r2SCAN+rVV10 predicts that AlN (wurtzite), Mg content 16.7% and Zr content 16.7% of cation sites ((0001) film at +3% biaxial strain, one quasi-random Al32Mg8Zr8N48 cell, uniform polarization reversal through the layered hexagonal structure) has a saddle-point volume per cation site of 21.26 Å^3, a c/a ratio at the transition state of 1.317 and a theoretical bandgap (at the transition state) of 1.04 eV.
r2SCAN+rVV10 predicts that zincblende AlN with 2.08% of the cations replaced by Hf and 2.08% of the anions by C (stress-free, one quasi-random Al47HfCN47 cell) has a cell volume normalized per cation site of 21.03 Å^3.
r2SCAN+rVV10 gives wurtzite-type Al0.75Sc0.25N containing O at 6.25% of anion sites and charge-balancing cation vacancies at 2.08% of cation sites ((0001) film at -3% biaxial strain, one quasi-random Al35Sc12N45O3 cell, lowest unconstrained path found for polarization reversal in 48 formula units) a saddle-point volume per cation site of 22.07 Å^3, a c/a ratio at the transition state of 1.670 and a theoretical bandgap (at the transition state) of 3.61 eV.
r2SCAN+rVV10 predicts that In-doped Pbcn HfO2 (6.25 cat.% In) with compensating O vacancies on 1.56% of O sites (clamped to the polar phase's (001) plane at 0% biaxial strain, in its own lowest orientation, one quasi-random Hf30In2O63 cell) has a cell volume normalized per cation site of 36.71 Å^3 and an average in-plane normal stress, (σ1 + σ2)/2, tension positive of 4.3 GPa.